* trigonal NaLiZnTe$_2$ (sodium lithium zinc telluride) in P3m1: DFT (PBEsol) elastic stiffness constant C$_{13}$ 14.01 GPa, elastic stiffness constant C$_{33}$ 40.25 GPa, elastic stiffness constant C$_{44}$ 11.52 GPa, VRH Poisson's ratio 0.276, aggregate compressional wave velocity V$_P$ 3.212 km/s, polycrystalline shear wave velocity 1.786 km/s
* tetragonal intermetallic Sc$_2$FeAg in P4/mmm: DFT-LDA elastic stiffness constant C$_{13}$ 89.17 GPa, elastic stiffness constant C$_{33}$ 140.5 GPa, elastic stiffness constant C$_{44}$ 42.53 GPa, VRH Poisson's ratio 0.334, aggregate compressional wave velocity V$_P$ 5.123 km/s, polycrystalline shear wave velocity 2.560 km/s
* tetragonal MgAc$_2$O$_4$ (magnesium actinium oxide) in I4/mmm: DFT (PBEsol) elastic stiffness constant C$_{13}$ 95.89 GPa, elastic stiffness constant C$_{33}$ 251.6 GPa, elastic stiffness constant C$_{44}$ 77.06 GPa, VRH Poisson's ratio 0.263, aggregate compressional wave velocity V$_P$ 5.258 km/s, polycrystalline shear wave velocity 2.980 km/s
* Ca4N2BrI in R-3m: DFT (PBEsol) elastic stiffness constant C$_{13}$ 26.15 GPa, elastic stiffness constant C$_{33}$ 102.6 GPa, elastic stiffness constant C$_{44}$ 31.14 GPa, VRH Poisson's ratio 0.234, aggregate compressional wave velocity V$_P$ 5.258 km/s, polycrystalline shear wave velocity 3.100 km/s
* tetragonal intermetallic Y$_2$CuGa in P4/mmm: DFT (PBEsol) elastic stiffness constant C$_{13}$ 56.73 GPa, elastic stiffness constant C$_{33}$ 117.7 GPa, elastic stiffness constant C$_{44}$ 45.34 GPa, VRH Poisson's ratio 0.281, aggregate compressional wave velocity V$_P$ 4.524 km/s, polycrystalline shear wave velocity 2.498 km/s
* TaGa2Al in I4/mmm: DFT (PBEsol) elastic stiffness constant C$_{13}$ 68.82 GPa, elastic stiffness constant C$_{33}$ 272.2 GPa, elastic stiffness constant C$_{44}$ 90.84 GPa, VRH Poisson's ratio 0.217, aggregate compressional wave velocity V$_P$ 5.335 km/s, polycrystalline shear wave velocity 3.206 km/s
* tetragonal intermetallic CrPdAg$_2$ in P4/mmm: HSE06 hybrid DFT elastic stiffness constant C$_{13}$ 84.94 GPa, elastic stiffness constant C$_{33}$ 136.7 GPa, elastic stiffness constant C$_{44}$ 58.72 GPa, largest local spin magnetic moment μ$_{spin}$ 4.159 μB, VRH Poisson's ratio 0.327, aggregate compressional wave velocity V$_P$ 4.098 km/s
* tetragonal Nb$_4$CrN$_5$ (niobium chromium nitride) in I4/m: r2SCAN meta-GGA elastic stiffness constant C$_{13}$ 159.8 GPa, elastic stiffness constant C$_{33}$ 694.1 GPa, elastic stiffness constant C$_{44}$ 106.0 GPa, largest local spin magnetic moment μ$_{spin}$ 2.545 μB, VRH Poisson's ratio 0.315, aggregate compressional wave velocity V$_P$ 7.806 km/s
* tetragonal intermetallic MnFe$_5$Ni$_6$ in P4/mmm: DFT (PBEsol) elastic stiffness constant C$_{13}$ 159.5 GPa, elastic stiffness constant C$_{33}$ 347.2 GPa, elastic stiffness constant C$_{44}$ 150.5 GPa, largest local spin magnetic moment μ$_{spin}$ 2.562 μB, VRH Poisson's ratio 0.275
* rhombohedral Ba$_4$N$_2$HBr in R-3m: DFT (PBEsol) elastic stiffness constant C$_{13}$ 24.06 GPa, elastic stiffness constant C$_{33}$ 65.36 GPa, elastic stiffness constant C$_{44}$ 20.65 GPa, VRH Poisson's ratio 0.285, aggregate compressional wave velocity V$_P$ 3.497 km/s, polycrystalline shear wave velocity 1.917 km/s
* rhombohedral intermetallic BaLa$_2$Pt in R-3m: DFT (PBEsol) elastic stiffness constant C$_{13}$ 10.56 GPa, elastic stiffness constant C$_{33}$ 32.65 GPa, elastic stiffness constant C$_{44}$ 6.56 GPa, VRH Poisson's ratio 0.330, aggregate compressional wave velocity V$_P$ 2.143 km/s, polycrystalline shear wave velocity 1.079 km/s
* Mg2CdHgSe4 in I-42m: BEEF-vdW elastic stiffness constant C$_{13}$ 35.80 GPa, elastic stiffness constant C$_{33}$ 50.83 GPa, elastic stiffness constant C$_{44}$ 21.01 GPa, VRH Poisson's ratio 0.343
* Sc3Zr in P4/mmm: DFT (PBEsol) elastic stiffness constant C$_{13}$ 51.43 GPa, elastic stiffness constant C$_{33}$ 88.08 GPa, elastic stiffness constant C$_{44}$ 44.55 GPa, VRH Poisson's ratio 0.291, aggregate compressional wave velocity V$_P$ 5.070 km/s, polycrystalline shear wave velocity 2.754 km/s
* tetragonal intermetallic Fe$_5$PtPd$_2$Ni$_2$ in P4mm: DFT (PBEsol) elastic stiffness constant C$_{13}$ 165.1 GPa, elastic stiffness constant C$_{33}$ 299.2 GPa, elastic stiffness constant C$_{44}$ 127.0 GPa, largest local spin magnetic moment μ$_{spin}$ 2.908 μB, VRH Poisson's ratio 0.298
* rhombohedral ordered Mg$_{0.4}$Cd$_{0.6}$S$_{0.2}$Se$_{0.8}$ in R3m: DFT (PBEsol) elastic stiffness constant C$_{13}$ 35.90 GPa, elastic stiffness constant C$_{33}$ 81.32 GPa, elastic stiffness constant C$_{44}$ 13.36 GPa, VRH Poisson's ratio 0.362, aggregate compressional wave velocity V$_P$ 3.969 km/s, polycrystalline shear wave velocity 1.845 km/s
* Fe3Pd5 in P4/mmm: DFT (PBEsol) elastic stiffness constant C$_{13}$ 158.8 GPa, elastic stiffness constant C$_{33}$ 276.1 GPa, elastic stiffness constant C$_{44}$ 107.8 GPa, largest local spin magnetic moment μ$_{spin}$ 3.063 μB, VRH Poisson's ratio 0.316, aggregate compressional wave velocity V$_P$ 5.345 km/s
* tetragonal intermetallic Fe$_5$Co$_3$PdNi in P4mm: r2SCAN meta-GGA (remark: doubtful: it relaxed to a cell whose proportions differ from the given one's by over 8%) elastic stiffness constant C$_{13}$ 177.5 GPa, elastic stiffness constant C$_{33}$ 214.4 GPa, elastic stiffness constant C$_{44}$ 125.1 GPa, largest local spin magnetic moment μ$_{spin}$ 3.235 μB, VRH Poisson's ratio 0.345, aggregate compressional wave velocity V$_P$ 5.634 km/s
* tetragonal perovskite SnTiO3 in P4mm: r2SCAN+rVV10 elastic stiffness constant C$_{13}$ 63.22 GPa, elastic stiffness constant C$_{33}$ 66.63 GPa, elastic stiffness constant C$_{44}$ 35.51 GPa, VRH Poisson's ratio 0.274
* Pd2CuIn in P3m1: DFT (PBEsol) elastic stiffness constant C$_{13}$ 110.3 GPa, elastic stiffness constant C$_{33}$ 254.0 GPa, elastic stiffness constant C$_{44}$ 51.41 GPa, VRH Poisson's ratio 0.369, aggregate compressional wave velocity V$_P$ 4.280 km/s, polycrystalline shear wave velocity 1.952 km/s
* Ti2MnIn in P4/mmm: DFT (PBEsol) elastic stiffness constant C$_{13}$ 116.3 GPa, elastic stiffness constant C$_{33}$ 127.9 GPa, elastic stiffness constant C$_{44}$ 61.64 GPa, VRH Poisson's ratio 0.323, aggregate compressional wave velocity V$_P$ 5.373 km/s, polycrystalline shear wave velocity 2.746 km/s
* tetragonal Ba$_2$HfSe$_4$ (barium hafnium selenide) in I4/mmm: DFT (PBEsol) elastic stiffness constant C$_{13}$ 27.19 GPa, elastic stiffness constant C$_{33}$ 102.4 GPa, elastic stiffness constant C$_{44}$ 17.56 GPa, VRH Poisson's ratio 0.293, aggregate compressional wave velocity V$_P$ 3.800 km/s, polycrystalline shear wave velocity 2.058 km/s
* tetragonal intermetallic MnFe$_5$PdNi$_3$ in P4mm: DFT (PBEsol) (remark: doubtful) elastic stiffness constant C$_{13}$ 148.9 GPa, elastic stiffness constant C$_{33}$ 313.4 GPa, elastic stiffness constant C$_{44}$ 142.1 GPa, largest local spin magnetic moment μ$_{spin}$ 2.671 μB, VRH Poisson's ratio 0.276
* tetragonal intermetallic FeNi$_5$ in P4/mmm: DFT (PBEsol) elastic stiffness constant C$_{13}$ 177.6 GPa, elastic stiffness constant C$_{33}$ 322.2 GPa, elastic stiffness constant C$_{44}$ 145.9 GPa, largest local spin magnetic moment μ$_{spin}$ 2.557 μB, VRH Poisson's ratio 0.295, aggregate compressional wave velocity V$_P$ 6.253 km/s
* tetragonal intermetallic Fe$_2$Ir$_3$Zn in P4/mmm: DFT (PBEsol) elastic stiffness constant C$_{13}$ 198.0 GPa, elastic stiffness constant C$_{33}$ 359.9 GPa, elastic stiffness constant C$_{44}$ 144.3 GPa, largest local spin magnetic moment μ$_{spin}$ 1.760 μB, VRH Poisson's ratio 0.283, aggregate compressional wave velocity V$_P$ 5.176 km/s
* rhombohedral intermetallic SrMgPdAg in R3m: DFT (PBEsol) elastic stiffness constant C$_{13}$ 22.94 GPa, elastic stiffness constant C$_{33}$ 57.16 GPa, elastic stiffness constant C$_{44}$ 19.11 GPa, VRH Poisson's ratio 0.274, aggregate compressional wave velocity V$_P$ 3.631 km/s, polycrystalline shear wave velocity 2.027 km/s
* rhombohedral ordered PbS$_{0.6}$Te$_{0.4}$ in R-3m: DFT (PBEsol) elastic stiffness constant C$_{13}$ 41.27 GPa, elastic stiffness constant C$_{33}$ 74.15 GPa, elastic stiffness constant C$_{44}$ 47.99 GPa, VRH Poisson's ratio 0.263, aggregate compressional wave velocity V$_P$ 3.393 km/s, polycrystalline shear wave velocity 1.924 km/s
* rhombohedral intermetallic NbCo$_2$Ni in R-3m: DFT (PBEsol) elastic stiffness constant C$_{13}$ 148.2 GPa, elastic stiffness constant C$_{33}$ 441.9 GPa, elastic stiffness constant C$_{44}$ 108.8 GPa, largest local spin magnetic moment μ$_{spin}$ 0.220 μB, VRH Poisson's ratio 0.288, aggregate compressional wave velocity V$_P$ 6.511 km/s
* rhombohedral intermetallic SrNiCu$_2$ in R3m: DFT (PBEsol) elastic stiffness constant C$_{13}$ 20.52 GPa, elastic stiffness constant C$_{33}$ 107.0 GPa, elastic stiffness constant C$_{44}$ 13.01 GPa, VRH Poisson's ratio 0.304, aggregate compressional wave velocity V$_P$ 4.252 km/s, polycrystalline shear wave velocity 2.255 km/s
* tetragonal intermetallic MgWRh$_2$ in P4/mmm: DFT (PBEsol) elastic stiffness constant C$_{13}$ 129.7 GPa, elastic stiffness constant C$_{33}$ 217.4 GPa, elastic stiffness constant C$_{44}$ 122.9 GPa, VRH Poisson's ratio 0.264, aggregate compressional wave velocity V$_P$ 5.178 km/s, polycrystalline shear wave velocity 2.931 km/s
* Ni6AgBi in P4/mmm: DFT (PBEsol) elastic stiffness constant C$_{13}$ 144.4 GPa, elastic stiffness constant C$_{33}$ 231.8 GPa, elastic stiffness constant C$_{44}$ 81.74 GPa, maximum zone-centre phonon frequency ω$_{max}$ of the modelled cell 249.9 1/cm, largest local spin magnetic moment μ$_{spin}$ 0.221 μB, VRH Poisson's ratio 0.346
* tetragonal intermetallic MnCuIn$_2$ in P4/mmm: HISS (remark: doubtful: it relaxed to a cell whose proportions differ from the given one's by over 8%) elastic stiffness constant C$_{13}$ 40.07 GPa, elastic stiffness constant C$_{33}$ 88.89 GPa, elastic stiffness constant C$_{44}$ 4.14 GPa, largest local spin magnetic moment μ$_{spin}$ 4.544 μB, VRH Poisson's ratio 0.393, aggregate compressional wave velocity V$_P$ 3.269 km/s
* rhombohedral La$_2$BiTe (lanthanum bismuth telluride) in R-3m: DFT (PBEsol) elastic stiffness constant C$_{13}$ 46.97 GPa, elastic stiffness constant C$_{33}$ 75.32 GPa, elastic stiffness constant C$_{44}$ 49.72 GPa, VRH Poisson's ratio 0.284, aggregate compressional wave velocity V$_P$ 3.567 km/s, polycrystalline shear wave velocity 1.960 km/s